| Formula | System | Theory | Sc effective coordination number | Average length of bonds to Sc [Å] | Hf effective coordination number | Average length of bonds to Hf [Å] | Zr effective coordination number | Average length of bonds to Zr [Å] |
|---|---|---|---|---|---|---|---|---|
| non-polar orthorhombic (Pbcn) Hf0.5Zr0.5O2 with Sc on 3.12% of the cation sites and H on 1.56% of the anion sites | stress-free, one quasi-random Zr16Hf15ScO63H cell | r2SCAN+rVV10 | 5.9 | 2.100 | 5.8 | 2.080 | 5.8 | 2.094 |
| polar o-Hf0.5Zr0.5O2 with 12.5% of the cations replaced by Sc and 3.12% of the O sites left vacant as compensation | on a (001) polar-phase template at 0% epitaxial strain, in its own energetically favored orientation, one Hf14Zr14Sc4O62 quasirandom configuration | r2SCAN+rVV10 | 6.2 | 2.136 | 6.7 | 2.126 | 6.5 | 2.137 |